DFT results

[r2SCAN] Ni5PdTe8 in F-43m: field gradient Vzz (Pd) = 0.00 ×10²¹ V/m²
[r2SCAN] orthorhombic KTlSeO4 in Cmcm: field gradient Vzz (Se) = 1.56 ×10²¹ V/m², field gradient's asymmetry (Se) = 0.28
[r2SCAN] orthorhombic ScZr2NiAu2Al3 in Amm2: field gradient Vzz (Sc) = -2.50 ×10²¹ V/m², field gradient's asymmetry (Sc) = 0.82, quadrupole coupling size (Sc) = 13.3 MHz, highest NQR line (Sc) = 2.65 MHz, field gradient Vzz (Zr) = -5.41 ×10²¹ V/m², field gradient's asymmetry (Zr) = 0.91
[r2SCAN] hexagonal TaCrAlC in P63mc: field gradient Vzz (Ta) = 13.9 ×10²¹ V/m², field gradient's asymmetry (Ta) = 0.15, quadrupole coupling size (Ta) = 1065 MHz, highest NQR line (Ta) = 228 MHz, field gradient Vzz (Cr) = 1.71 ×10²¹ V/m², field gradient's asymmetry (Cr) = 0.15
[r2SCAN+rVV10] monoclinic Sr3SbP in P21/c: field gradient Vzz (Sb) = -3.62 ×10²¹ V/m², field gradient's asymmetry (Sb) = 0.75, quadrupole coupling size (Sb) = 47.5 MHz, highest NQR line (Sb) = 13.1 MHz, field gradient Vzz (P) = 2.25 ×10²¹ V/m², field gradient's asymmetry (P) = 0.89
[r2SCAN] orthorhombic CaMgSi2 in Pnma: field gradient Vzz (Ca) = -1.46 ×10²¹ V/m², field gradient's asymmetry (Ca) = 0.93, quadrupole coupling size (Ca) = 1.44 MHz, highest NQR line (Ca) = 0.280 MHz, field gradient Vzz (Mg) = 0.57 ×10²¹ V/m², field gradient's asymmetry (Mg) = 0.72
[r2SCAN+rVV10] triclinic C16H28Cl2Pt in P-1: field gradient Vzz (Cl) = 22.9 ×10²¹ V/m², field gradient's asymmetry (Cl) = 0.05, quadrupole coupling size (Cl) = 45.2 MHz, highest NQR line (Cl) = 22.6 MHz
[r2SCAN] ScZrIn2 in Cmmm: field gradient Vzz (Sc) = 1.64 ×10²¹ V/m², field gradient's asymmetry (Sc) = 0.97, quadrupole coupling size (Sc) = 8.71 MHz, highest NQR line (Sc) = 1.68 MHz, field gradient Vzz (Zr) = -4.55 ×10²¹ V/m², field gradient's asymmetry (Zr) = 0.55